We ran SevenNet-l3i5 (machine-learned potential) on 8H-zinc monosulfide (space group P6₃mc) (uniaxial strain ε = +2% along [0001]) and found that its strain energy per atom is 2.621 meV per atom and its axial stress under uniaxial loading (tensile positive) is 2.082 GPa.

When Mg₃Y₂As₄ (space group P4̄3m) (+0.75% equibiaxial strain in (001)) is calculated with MACE-MPA-0 (machine-learned potential), the strain energy per atom is 0.816 meV per atom and the half-trace of the in-plane stress tensor (compression negative) is 0.589 GPa.

We ran DFT-PBEsol on SiGe (space group Cm) (+1.2% biaxial strain in the (001) plane) and found that its strain energy per atom is 3.156 meV per atom and its half-trace of the in-plane stress tensor (compression negative) is 1.939 GPa.

When ordered Si₀.₁₂₅Ge₀.₈₇₅ (space group Amm2) (uniaxial strain ε = +1% along [010]) is calculated with GFN1-xTB (tight binding), the strain energy per atom is 0.672 meV per atom and the axial stress under uniaxial loading (tensile positive) is 0.843 GPa.

When ordered In₀.₂₅Ga₀.₇₅P (space group Cm) ((100) biaxial strain, ε∥ = +3.6%, ε⊥ = 0) is calculated with GFN1-xTB (tight binding), the strain energy per atom is 29.04 meV per atom and the half-trace of the in-plane stress tensor (compression negative) is 5.132 GPa.

We ran MACE-MPA-0 (machine-learned potential) on Fe₂PtNi (space group P4mm) (uniaxial strain ε = +2% along [001]) and found that its strain energy per atom is 3.262 meV per atom and its axial stress under uniaxial loading (tensile positive) is 4.078 GPa.

When SnGeSSe3 (space group P3m1) (-1.6% biaxial strain in the (0001) plane) is calculated with r2SCAN+D3(BJ), the strain energy per atom is 6.321 meV per atom and the half-trace of the in-plane stress tensor (compression negative) is -2.671 GPa.

When chalcopyrite copper indium selenide (space group I4̄2d) (-0.5% equibiaxial strain in (110)) is calculated with DFT-PBE, the strain energy per atom is 0.412 meV per atom and the half-trace of the in-plane stress tensor (compression negative) is -0.472 GPa.

When Al₃As₂Sb (space group I4̄m2) (-2% equibiaxial strain in (001)) is calculated with PET-OMAD-S (machine-learned potential), the strain energy per atom is 5.757 meV per atom and the half-trace of the in-plane stress tensor (compression negative) is -1.868 GPa.

When BaSrRu₂O₆ (space group P4/mmm) (uniaxial strain ε = -1% along [110]) is calculated with SevenNet-0 (machine-learned potential), the strain energy per atom is 0.636 meV per atom and the axial stress under uniaxial loading (tensile positive) is -1.546 GPa.

We ran PET-OMat-S (machine-learned potential) on Pb4SSe2Te (space group R3m) (+1% biaxial strain in the (0001) plane, other dimensions held) and found that its strain energy per atom is 1.802 meV per atom and its half-trace of the in-plane stress tensor (compression negative) is 0.933 GPa.

We ran Stillinger-Weber (force field) on Cd₆S₃Se₂Te (space group Cm) (ε = +1.6% along [010], all other strain components zero) and found that its strain energy per atom is 2.037 meV per atom and its axial stress under uniaxial loading (tensile positive) is 1.481 GPa.